First-principles data

- amorphous In-Ga-Zn oxide (In:Ga:Zn = 4:1:1), O atom (bonded to 2 In and 1 Ga; 2.96 Å from the defect) at an O vacancy holding one H (charge +1; as H on metal; the missing O was bonded to 3 In and 1 Zn; nearest metals In at 2.2 Å, In at 2.3 Å, Zn at 2.5 Å, In at 2.6 Å and Ga at 3.3 Å): HSE06 on r²SCAN geometries (remark: such values missed their lab check; a learned potential made the glass) oxygen-17 quadrupolar coupling C_Q 3.85 MHz
- amorphous In-Ga oxide (In:Ga = 1:2), O atom (bonded to 1 In and 2 Ga; 3.79 Å from the defect) at interstitial H (charge +1; as a hydroxyl; nearest metals Ga at 2.3 Å, Ga at 2.5 Å, Ga at 2.6 Å, In at 2.8 Å and In at 2.9 Å): HSE06 on r²SCAN geometries (remark: such values missed their lab check; a learned potential made the glass) oxygen-17 quadrupolar coupling C_Q 5.05 MHz
- amorphous GaZnO_x (Ga/Zn = 2/1), O atom (bonded to 2 Ga and 1 Zn at 1.83 to 2.02 Å), defect-free, quenched sample 4: r2SCAN meta-GGA (remark: such values missed their lab check; a learned potential made the glass) oxygen-17 quadrupolar coupling C_Q 5.23 MHz, asymmetry parameter η of the electric field gradient tensor 0.65
- amorphous GaZnO_x (Ga/Zn = 1/1), O atom (bonded to 1 Ga and 3 Zn; 3.46 Å from the defect) at an O vacancy with one H 2.2 Å away (charge -1; as H on metal; the missing O was bonded to 1 Ga and 3 Zn; the metals nearest to the vacant site are Ga at 1.5 Å, Zn at 1.7 Å, Zn at 1.8 Å, Zn at 2.0 Å and Ga at 3.3 Å): LAK on r²SCAN geometries (remark: such values missed their lab check; a learned potential made the glass; metals trap two of the electrons) oxygen-17 quadrupolar coupling C_Q -2.89 MHz
- amorphous GaZnO_x (Ga/Zn = 1/2), O atom (bonded to 3 Ga; 3.97 Å from the defect) at interstitial H (charge +1; as a hydroxyl; nearest metals Ga at 2.5 Å, Zn at 2.5 Å, Zn at 2.8 Å, Ga at 3.0 Å and Zn at 3.3 Å): LAK on r²SCAN geometries (remark: such values missed their lab check; a learned potential made the glass; includes a lasting rearrangement of the glass) oxygen-17 quadrupolar coupling C_Q 5.97 MHz
- amorphous InZnO_x (In/Zn = 1/5), O atom (bonded to 4 Zn; 2.59 Å from the defect) at interstitial H (charge -1; as H on metal; nearest metals Zn at 1.7 Å, Zn at 1.8 Å, Zn at 2.2 Å, Zn at 2.7 Å and Zn at 2.7 Å): HSE06 on r²SCAN geometries (remark: such values missed their lab check; a learned potential made the glass; usually not the lowest form at this charge) oxygen-17 quadrupolar coupling C_Q 2.14 MHz
- a-InGaZnO (In:Ga:Zn = 5:1:3), O atom (bonded to 2 In and 2 Zn at 1.92 to 2.18 Å), defect-free, quenched sample 5: HSE06 on r²SCAN geometries (remark: such values missed their lab check; a learned potential made the glass) oxygen-17 quadrupolar coupling C_Q -0.98 MHz
- a-InGaZnO (In:Ga:Zn = 5:1:6), O atom (bonded to 2 In and 1 Zn; 3.27 Å from the defect) at interstitial H (charge -1; as a hydroxyl; nearest metals Zn at 2.4 Å, Zn at 2.4 Å, In at 2.6 Å, In at 2.7 Å and Ga at 3.1 Å): HSE06 on r²SCAN geometries (remark: such values missed their lab check; a learned potential made the glass; it may ionize in a larger cell; metals trap two of the electrons, and in HSE06 such forms are almost never as stable as charge +1; the sign means little, as η is near 1) oxygen-17 quadrupolar coupling C_Q 4.01 MHz
- amorphous InZnO_x (In/Zn = 5/1), O atom (bonded to 3 In; 2.87 Å from the defect) at an O vacancy holding two H (charge +2; as one H on metal and a hydroxyl; the missing O was bonded to 3 In; nearest metals In at 1.9 Å, In at 2.2 Å, In at 2.7 Å, In at 3.1 Å and In at 3.3 Å): HSE06 on r²SCAN geometries (remark: such values missed their lab check; a learned potential made the glass) oxygen-17 quadrupolar coupling C_Q 6.18 MHz
- a-InGaZnO (In:Ga:Zn = 1:4:1), O atom (bonded to 1 In, 2 Ga and 1 Zn; 2.59 Å from the defect) at an O vacancy (charge 0; the missing O was bonded to 1 In, 2 Ga and 1 Zn; nearest metals Ga at 1.5 Å, Zn at 1.7 Å, Ga at 2.3 Å, In at 2.3 Å and Ga at 3.5 Å): HSE06 on r²SCAN geometries (remark: such values missed their lab check; a learned potential made the glass) oxygen-17 quadrupolar coupling C_Q 0.80 MHz
- a-InGaZnO (In:Ga:Zn = 1:3:6), O atom (bonded to 3 Zn; 3.39 Å from the defect) at an O vacancy holding one H (charge +1; as H on metal; the missing O was bonded to 2 Ga and 1 Zn; nearest metals Ga at 1.8 Å, Ga at 1.8 Å, Zn at 2.6 Å, Zn at 3.2 Å and Ga at 3.4 Å): LAK on r²SCAN geometries (remark: such values missed their lab check; a learned potential made the glass) oxygen-17 quadrupolar coupling C_Q 3.88 MHz
- amorphous InGaO_x (In/Ga = 1/1), O atom (bonded to 3 In and 1 Ga; to 2 In and 1 Ga without the defect; 2.96 Å from the defect) at interstitial H (charge -1; as H on metal; nearest metals Ga at 1.8 Å, In at 1.9 Å, In at 3.0 Å, In at 3.6 Å and In at 3.7 Å): HSE06 on r²SCAN geometries (remark: such values missed their lab check; a learned potential made the glass; usually not the lowest form at this charge; includes a lasting rearrangement of the glass) oxygen-17 quadrupolar coupling C_Q 3.18 MHz
- amorphous In-Ga oxide (In:Ga = 2:1), O atom (bonded to 1 In and 2 Ga; 2.86 Å from the defect) at an O vacancy holding one H (charge +1; as H on metal; the missing O was bonded to 2 In and 1 Ga; nearest metals Ga at 1.9 Å, In at 2.1 Å, In at 2.7 Å, In at 3.3 Å and In at 3.5 Å): r2SCAN meta-GGA (remark: such values missed their lab check; a learned potential made the glass) oxygen-17 quadrupolar coupling C_Q 5.03 MHz, asymmetry parameter η of the electric field gradient tensor 0.46
- amorphous In-Ga-Zn oxide (In:Ga:Zn = 1:2:1), O atom (bonded to 2 Ga and 1 Zn; 3.06 Å from the defect) at interstitial H (charge -1; as H on metal; nearest metals Ga at 1.5 Å, Ga at 2.6 Å, Ga at 2.8 Å, Ga at 3.4 Å and Zn at 3.4 Å): HSE06 on r²SCAN geometries (remark: such values missed their lab check; a learned potential made the glass; usually not the lowest form at this charge; includes a lasting rearrangement of the glass) oxygen-17 quadrupolar coupling C_Q 4.72 MHz
- amorphous InZnO_x (In/Zn = 1/1), O atom (bonded to 3 In and 1 Zn; 3.73 Å from the defect) at interstitial H (charge -1; as a hydroxyl; nearest metals In at 2.5 Å, In at 2.7 Å, In at 2.8 Å, In at 2.8 Å and In at 3.1 Å): LAK on r²SCAN geometries (remark: such values missed their lab check; a learned potential made the glass; it may ionize in a larger cell; metals trap two of the electrons, and in HSE06 such forms are almost never as stable as charge +1) oxygen-17 quadrupolar coupling C_Q 2.37 MHz
- a-InGaZnO (In:Ga:Zn = 3:2:1), O atom (bonded to 3 In and 1 Ga; 2.84 Å from the defect) at an O vacancy holding two H (charge +2; as one H on metal and a hydroxyl; the missing O was bonded to 3 In and 1 Ga; nearest metals In at 2.1 Å, In at 2.2 Å, Ga at 2.4 Å, In at 2.4 Å and Ga at 3.7 Å): LAK on r²SCAN geometries (remark: such values missed their lab check; a learned potential made the glass) oxygen-17 quadrupolar coupling C_Q -1.53 MHz
- amorphous In-Ga-Zn oxide (In:Ga:Zn = 2:1:2), O atom (bonded to 3 In and 1 Zn at 2.01 to 2.28 Å), defect-free, quenched sample 6: r2SCAN meta-GGA (remark: such values missed their lab check; a learned potential made the glass) oxygen-17 quadrupolar coupling C_Q 2.53 MHz, asymmetry parameter η of the electric field gradient tensor 0.59
- a-InGaZnO (In:Ga:Zn = 10:1:1), O atom (bonded to 3 In and 1 Ga; 3.05 Å from the defect) at an O vacancy holding one H (charge +1; as H on metal; the missing O was bonded to 2 Ga and 1 Zn; nearest metals Ga at 1.8 Å, Zn at 1.9 Å, Ga at 2.8 Å, Ga at 3.2 Å and In at 3.5 Å): LAK on r²SCAN geometries (remark: such values missed their lab check; a learned potential made the glass) oxygen-17 quadrupolar coupling C_Q 3.39 MHz
- amorphous GaZnO_x (Ga/Zn = 5/1), O atom (bonded to 2 Ga; 3.60 Å from the defect) at an O vacancy (charge +2; the missing O was bonded to 2 Ga and 2 Zn; nearest metals Ga at 2.2 Å, Ga at 2.4 Å, Zn at 2.5 Å, Zn at 2.8 Å and Ga at 3.4 Å): HSE06 on r²SCAN geometries (remark: such values missed their lab check; a learned potential made the glass) oxygen-17 quadrupolar coupling C_Q 5.44 MHz
- amorphous InGaO_x (In/Ga = 1/5), O atom (bonded to 3 Ga; 3.96 Å from the defect) at an O vacancy holding one H (charge -1; as H on metal; the missing O was bonded to 1 In and 2 Ga; nearest metals Ga at 1.7 Å, In at 1.8 Å, Ga at 2.2 Å, Ga at 3.2 Å and Ga at 3.3 Å): HSE06 on r²SCAN geometries (remark: such values missed their lab check; a learned potential made the glass; metals trap two of the electrons, and in HSE06 such forms are almost never as stable as charge +1) oxygen-17 quadrupolar coupling C_Q 5.54 MHz
- a-InGaZnO (In:Ga:Zn = 2:3:1), O atom (bonded to 3 In and 1 Ga at 2.00 to 2.37 Å), defect-free, quenched sample 6: r2SCAN meta-GGA (remark: such values missed their lab check; a learned potential made the glass) oxygen-17 quadrupolar coupling C_Q 2.51 MHz, asymmetry parameter η of the electric field gradient tensor 0.35
- amorphous In-Ga-Zn oxide (In:Ga:Zn = 2:1:3), O atom (bonded to 2 In and 2 Zn; 2.54 Å from the defect) at interstitial H (charge -1; as H on metal; nearest metals In at 1.9 Å, In at 2.5 Å, In at 2.5 Å, Zn at 2.5 Å and Ga at 2.7 Å): HSE06 on r²SCAN geometries (remark: such values missed their lab check; a learned potential made the glass; usually not the lowest form at this charge) oxygen-17 quadrupolar coupling C_Q 2.06 MHz
- amorphous InZnO_x (In/Zn = 2/1), O atom (bonded to 2 In and 2 Zn; 3.20 Å from the defect) at an O vacancy (charge 0; the missing O was bonded to 4 In; nearest metals In at 1.7 Å, In at 2.4 Å, In at 2.5 Å, In at 2.8 Å and Zn at 3.7 Å): HSE06 on r²SCAN geometries (remark: such values missed their lab check; a learned potential made the glass; includes a lasting rearrangement of the glass; the sign means little, as η is near 1) oxygen-17 quadrupolar coupling C_Q -1.33 MHz
- Ga2O3 with an amorphous structure, O atom (bonded to 3 Ga; 2.59 Å from the defect) at interstitial H (charge -1; as H on metal; nearest metals Ga at 1.5 Å, Ga at 2.4 Å, Ga at 3.1 Å, Ga at 3.2 Å and Ga at 3.3 Å): LAK on r²SCAN geometries (remark: such values missed their lab check; a learned potential made the glass; usually not the lowest form at this charge) oxygen-17 quadrupolar coupling C_Q 5.06 MHz
- a-InGaZnO (In:Ga:Zn = 1:3:2), O atom (bonded to 1 In and 2 Ga at 1.83 to 2.09 Å), defect-free, quenched sample 6: r2SCAN meta-GGA (remark: such values missed their lab check; a learned potential made the glass) oxygen-17 quadrupolar coupling C_Q 5.25 MHz, asymmetry parameter η of the electric field gradient tensor 0.24
- a-InGaZnO (In:Ga:Zn = 2:1:1), O atom (bonded to 2 In and 1 Zn; to 3 In and 1 Zn without the defect; 2.78 Å from the defect) at an O vacancy with one H 3.4 Å away (charge -1; as H on metal; the missing O was bonded to 3 In and 1 Zn; the metals nearest to the vacant site are Ga at 1.6 Å, In at 1.7 Å, In at 2.4 Å, Zn at 3.0 Å and In at 3.6 Å): r2SCAN meta-GGA (remark: such values missed their lab check; a learned potential made the glass; metals trap two of the electrons, and in HSE06 such forms are almost never as stable as charge +1) oxygen-17 quadrupolar coupling C_Q 4.78 MHz, asymmetry parameter η of the electric field gradient tensor 0.34
- melt-quenched amorphous InGaZnO4 (quench rate 270 K/ps), O atom (bonded to 1 Ga and 3 Zn; 3.63 Å from the defect) at an O vacancy with one H 4.0 Å away (charge -1; as H on metal; the missing O was bonded to 2 In and 1 Ga; the metals nearest to the vacant site are Zn at 1.7 Å, In at 2.0 Å, In at 2.5 Å, Zn at 3.0 Å and Ga at 3.5 Å): LAK on r²SCAN geometries (remark: such values missed their lab check; a learned potential made the glass; it may ionize in a larger cell; metals trap two of the electrons, and in HSE06 such forms are almost never as stable as charge +1) oxygen-17 quadrupolar coupling C_Q -2.78 MHz
- a-InGaZnO (In:Ga:Zn = 1:1:2), O atom (bonded to 1 In, 1 Ga and 1 Zn at 1.83 to 2.18 Å), defect-free, quenched sample 8: HSE06 on r²SCAN geometries (remark: such values missed their lab check; a learned potential made the glass) oxygen-17 quadrupolar coupling C_Q 3.47 MHz
- amorphous GaZnO_x (Ga/Zn = 1/5), O atom (bonded to 1 Ga and 3 Zn; 2.58 Å from the defect) at an O vacancy holding two H (charge +2; as one H on metal and a hydroxyl; the missing O was bonded to 1 Ga and 3 Zn; nearest metals Ga at 1.8 Å, Zn at 1.9 Å, Zn at 2.5 Å, Ga at 3.2 Å and Zn at 3.2 Å): HSE06 on r²SCAN geometries (remark: such values missed their lab check; a learned potential made the glass) oxygen-17 quadrupolar coupling C_Q 3.49 MHz
- a-InGaZnO (In:Ga:Zn = 3:1:1), O atom (bonded to 1 In and 2 Ga at 1.86 to 2.08 Å), defect-free, quenched sample 8: HSE06 on r²SCAN geometries (remark: such values missed their lab check; a learned potential made the glass) oxygen-17 quadrupolar coupling C_Q 6.32 MHz
- amorphous In-Zn oxide (In:Zn = 1:2), O atom (bonded to 2 In and 2 Zn; 3.94 Å from the defect) at interstitial H (charge -1; as H on metal; nearest metals Zn at 1.7 Å, In at 2.0 Å, Zn at 2.7 Å, In at 2.8 Å and Zn at 2.9 Å): LAK on r²SCAN geometries (remark: such values missed their lab check; a learned potential made the glass; usually not the lowest form at this charge; includes a lasting rearrangement of the glass) oxygen-17 quadrupolar coupling C_Q -2.23 MHz
- amorphous InGaO_x (In/Ga = 3/1), O atom (bonded to 4 In at 2.07 to 2.35 Å), defect-free, quenched sample 7: HSE06 on r²SCAN geometries (remark: such values missed their lab check; a learned potential made the glass) oxygen-17 quadrupolar coupling C_Q 2.08 MHz